Computed values

Within HSE06, Si substituting for Al (5-fold site) in La2Ag2Al3 [C2/m] (1 in 12) is found to have a substitution energy of -0.20 eV.